DFT results

[DFT-r2SCAN] Al3Ga5N7Sb (No. 156): mass density = 5.154 g/cm3, average nearest-neighbor distance ⟨dNN⟩ = 1.965 Å, a-axis length = 3.151 Å, lattice parameter c = 24.34 Å, Sb-site bond length averaged over the 4 nearest neighbours = 3.038 Å
[DFT-r2SCAN] Co4P4S3Se (No. 146): mass density = 5.479 g/cm3, average nearest-neighbor distance ⟨dNN⟩ = 2.199 Å, a-axis length = 7.724 Å, lattice parameter c = 9.412 Å, mean nearest-neighbour (NN) distance of selenium for a coordination number of 4 = 2.311 Å, mean nearest-neighbour (NN) distance of sulfur for a coordination number of 4 = 2.260 Å
[DFT-r2SCAN] AlB3N4 (No. 215), -0.5% uniaxial strain along [110]: mass density = 3.441 g/cm3, average nearest-neighbor distance ⟨dNN⟩ = 1.635 Å, minimum distance from Al to its nearest neighbors = 1.772 Å, longest Al bond length in the first coordination shell = 1.774 Å, average transverse strain = 0.088 %
[DFT-r2SCAN] C5PbSi4 (No. 82): mass density = 5.454 g/cm3, average nearest-neighbor distance ⟨dNN⟩ = 1.922 Å, a-axis length = 7.136 Å, lattice parameter c = 4.539 Å, Pb-site bond length averaged over the 4 nearest neighbours = 2.227 Å
[DFT-PBEsol] PdPtAs4 (P21/c): mass density = 9.315 g/cm3, average nearest-neighbor distance ⟨dNN⟩ = 2.453 Å, a-axis length = 5.985 Å, unit-cell parameter b = 5.985 Å, lattice parameter c = 5.984 Å, ∠(a, c) of the conventional cell = 90.12 °
[DFT-r2SCAN] AuInPd2 (No. 139): mass density = 13.07 g/cm3, average nearest-neighbor distance ⟨dNN⟩ = 2.826 Å, a-axis length = 4.192 Å, lattice parameter c = 7.586 Å, Pd-site bond length averaged over the 12 nearest neighbours = 2.872 Å
[r²SCAN+D3(BJ)] ZrTiPSe2 (P2/m): mass density = 5.271 g/cm3, average nearest-neighbor distance ⟨dNN⟩ = 2.567 Å, a-axis length = 6.292 Å, unit-cell parameter b = 3.631 Å, lattice parameter c = 9.288 Å, ∠(a, c) of the conventional cell = 103.1 °
[DFT-r2SCAN] Li3Lu3ZnAg2 (P-6): mass density = 7.395 g/cm3, average nearest-neighbor distance ⟨dNN⟩ = 2.817 Å, a-axis length = 7.058 Å, lattice parameter c = 4.303 Å, mean nearest-neighbour (NN) distance of zinc for a coordination number of 3 = 2.756 Å, mean nearest-neighbour (NN) distance of silver for a coordination number of 3 = 2.740 Å
[DFT-r2SCAN] C5Si3 (Amm2): mass density = 3.052 g/cm3, average nearest-neighbor distance ⟨dNN⟩ = 1.747 Å, a-axis length = 2.968 Å, unit-cell parameter b = 6.021 Å, lattice parameter c = 8.789 Å, C-site bond length averaged over the 4 nearest neighbours = 1.801 Å
[DFT-r2SCAN] AgGaMg2 (No. 160): mass density = 4.987 g/cm3, average nearest-neighbor distance ⟨dNN⟩ = 2.880 Å, a-axis length = 3.101 Å, lattice parameter c = 27.12 Å, Mg-site bond length averaged over the 12 nearest neighbours = 2.993 Å
[DFT-r2SCAN] MgPd3 (No. 139): mass density = 9.358 g/cm3, average nearest-neighbor distance ⟨dNN⟩ = 2.773 Å, a-axis length = 3.966 Å, lattice parameter c = 7.751 Å, Mg-site bond length averaged over the 12 nearest neighbours = 2.783 Å
[DFT-r2SCAN] Ag3La4Pt2Zn3 (No. 42): mass density = 8.630 g/cm3, average nearest-neighbor distance ⟨dNN⟩ = 2.770 Å, a-axis length = 7.740 Å, unit-cell parameter b = 9.199 Å, lattice parameter c = 15.84 Å, Pt-site bond length averaged over the 3 nearest neighbours = 2.633 Å
[DFT-PBEsol] AlRh2Sc (No. 71): mass density = 7.921 g/cm3, average nearest-neighbor distance ⟨dNN⟩ = 2.664 Å, mean nearest-neighbour (NN) distance of aluminum for a coordination number of 8 = 2.664 Å
[DFT-r2SCAN] BrMgNSr (No. 166): mass density = 4.370 g/cm3, average nearest-neighbor distance ⟨dNN⟩ = 2.552 Å, a-axis length = 3.639 Å, lattice parameter c = 40.93 Å, Mg-site bond length averaged over the 3 nearest neighbours = 2.310 Å
[DFT-r2SCAN] AgSc3As2Se2 (P-4m2): mass density = 4.098 g/cm3, average nearest-neighbor distance ⟨dNN⟩ = 2.609 Å, a-axis length = 4.317 Å, lattice parameter c = 11.97 Å, Sc-site bond length averaged over the 4 nearest neighbours = 2.617 Å
[DFT-r2SCAN] Pt (I4/mmm): mass density = 20.93 g/cm3, average nearest-neighbor distance ⟨dNN⟩ = 2.711 Å, a-axis length = 3.379 Å, lattice parameter c = 2.711 Å, minimum distance from Pt to any other atom = 2.711 Å [experimental value: Pt (native platinum, Fm-3m): density 21.45 g/cm³]
[DFT-r2SCAN] boron subarsenide (AsB6): mass density = 3.590 g/cm3, average nearest-neighbor distance ⟨dNN⟩ = 1.786 Å, a-axis length = 6.136 Å, lattice parameter c = 11.90 Å, mean nearest-neighbour (NN) distance of arsenic for a coordination number of 3 = 1.998 Å [experimental value: density 3.59 g/cm³ (boron carbide type, rhombohedral, 300 K, pycnometric), a = 6.142, c = 11.892 Å (rhombohedral, hexagonal axes)]
[DFT-r2SCAN] Ni2AuAg3 (P4/mmm): mass density = 11.78 g/cm3, average nearest-neighbor distance ⟨dNN⟩ = 2.686 Å, a-axis length = 2.799 Å, lattice parameter c = 11.48 Å, average Ag-site bond length (first coordination sphere) = 2.850 Å
[DFT-r2SCAN] RhSrZn (No. 129): mass density = 6.359 g/cm3, average nearest-neighbor distance ⟨dNN⟩ = 2.770 Å, a-axis length = 4.306 Å, lattice parameter c = 7.209 Å, Rh-site bond length averaged over the 4 nearest neighbours = 2.547 Å
[DFT-PBEsol] inverse perovskite InNTi3: mass density = 6.331 g/cm3, average nearest-neighbor distance ⟨dNN⟩ = 2.247 Å, a-axis length = 4.150 Å, In-site bond length averaged over the 12 nearest neighbours = 2.934 Å [experimental value: density 6.15 g/cm³ (cubic, X-ray density), a = 4.19 Å (perovskite)]
[DFT-r2SCAN] BaPRu (No. 129): mass density = 5.433 g/cm3, average nearest-neighbor distance ⟨dNN⟩ = 2.665 Å, a-axis length = 4.056 Å, lattice parameter c = 10.01 Å, Ba-site bond length averaged over the 8 nearest neighbours = 3.412 Å
[r²SCAN+rVV10] Ge2SSe2Te (P3m1): mass density = 5.476 g/cm3, average nearest-neighbor distance ⟨dNN⟩ = 2.563 Å, a-axis length = 3.590 Å, lattice parameter c = 12.57 Å, average Ge-site bond length (first coordination sphere) = 2.520 Å
[DFT-PBEsol] AlZn3 (No. 44): mass density = 6.203 g/cm3, average nearest-neighbor distance ⟨dNN⟩ = 2.654 Å, a-axis length = 2.669 Å, unit-cell parameter b = 9.752 Å, lattice parameter c = 4.590 Å, Zn-site bond length averaged over the 12 nearest neighbours = 2.770 Å
[DFT-r2SCAN] C2Nb2TaW (No. 156): mass density = 11.71 g/cm3, average nearest-neighbor distance ⟨dNN⟩ = 2.167 Å, a-axis length = 3.111 Å, lattice parameter c = 9.727 Å, W-site bond length averaged over the 3 nearest neighbours = 2.132 Å
[DFT-r2SCAN] GaMg (No. 221): mass density = 4.182 g/cm3, average nearest-neighbor distance ⟨dNN⟩ = 2.894 Å, a-axis length = 3.342 Å, Mg-site bond length averaged over the 8 nearest neighbours = 2.894 Å
[DFT-r2SCAN] SnSiO4 (I-4), at 10 GPa: mass density = 4.823 g/cm3, average nearest-neighbor distance ⟨dNN⟩ = 1.676 Å, minimum distance from Sn to its nearest neighbors = 1.937 Å, longest Sn bond length in the first coordination shell = 1.937 Å, relative volume variation = -32.34 %
[DFT-r2SCAN] Ge4SeTe3 (No. 65): mass density = 6.128 g/cm3, average nearest-neighbor distance ⟨dNN⟩ = 2.912 Å, a-axis length = 8.320 Å, unit-cell parameter b = 11.77 Å, lattice parameter c = 4.164 Å, Ge-site bond length averaged over the 6 nearest neighbours = 2.943 Å
[DFT-r2SCAN] CuNiZr4 (No. 123): mass density = 7.136 g/cm3, average nearest-neighbor distance ⟨dNN⟩ = 2.822 Å, a-axis length = 3.221 Å, lattice parameter c = 10.93 Å, Ni-site bond length averaged over the 8 nearest neighbours = 2.787 Å
[r²SCAN+D3(BJ)] AgAuBr4 (No. 15): mass density = 6.214 g/cm3, average nearest-neighbor distance ⟨dNN⟩ = 2.516 Å, a-axis length = 13.24 Å, unit-cell parameter b = 4.169 Å, lattice parameter c = 13.63 Å, ∠(a, c) of the conventional cell = 117.4 °
[DFT-PBEsol] NaC2N2Br (C2/m): mass density = 2.344 g/cm3, average nearest-neighbor distance ⟨dNN⟩ = 1.543 Å, a-axis length = 6.480 Å, unit-cell parameter b = 3.955 Å, lattice parameter c = 8.572 Å, Na-site bond length averaged over the 6 nearest neighbours = 2.562 Å
[DFT-PBEsol] Mo2Pd3Pt (No. 25): mass density = 13.38 g/cm3, average nearest-neighbor distance ⟨dNN⟩ = 2.706 Å, a-axis length = 2.733 Å, unit-cell parameter b = 3.921 Å, lattice parameter c = 8.182 Å, Mo-site bond length averaged over the 12 nearest neighbours = 2.742 Å
[DFT-r2SCAN] Co3Ga4V (No. 123): mass density = 8.701 g/cm3, average nearest-neighbor distance ⟨dNN⟩ = 2.482 Å, a-axis length = 2.803 Å, lattice parameter c = 12.31 Å, V-site bond length averaged over the 14 nearest neighbours = 2.795 Å